Neutral antisite titanium on the manganese sublattice in MnTiO4 in #14 (calculated in a cell of 36 atoms) was studied in PBEsol+DMFT, where its largest paramagnetic-state d-shell local moment at long times equals 2.926 μ_B and its largest instantaneous d-shell magnetic moment equals 3.133 μ_B.
The neutral nitrogen interstitial in NiMg11Sr in #2 (calculated in a cell of 26 atoms) was studied in r2SCAN, where its density of states within about 0.4 eV of the Fermi energy equals 0.467 states/eV per atom.
Within PBEsol, a neutral vacancy on the iron sublattice in SnFe2Sr3O9 in #147 (pure-element reservoirs, 45-atom supercell) is found to have a formation energy of 4.99 eV.
MgKRbH4 in #107 was studied in DD-PBE0, where its theoretical widest DOS gap near the Fermi level EF equals 5.717 eV and its theoretical highest occupied to lowest unoccupied eigenvalue gap equals 5.717 eV.
Within PBEsol, a neutral vacancy on the germanium sublattice (next to 2 Ge, 4 Ir and 2 Ni) in NiIrGe2 in #26 (calculated in a cell of 32 atoms) is found to have a density of states within about 0.4 eV of the Fermi energy of 0.398 states/eV per atom.
Within HSE06, the (11-20) surface of CuAuV4C2 in #187 (7.2 Å thick) (remark: doubtful: it includes the strain energy of another functional's geometry) is found to have a surface formation energy of 2.68 J m⁻².
Within r2SCAN, the (11-20) surface of HgZn2Te3 in P3m1 (6.6 Å film) is found to have a surface formation energy of 0.25 J m⁻².
Within PBEsol, the (10-10) surface of InAuNi2 in #183 (10.2 Å thick) is found to have a workfunction of 4.52 eV.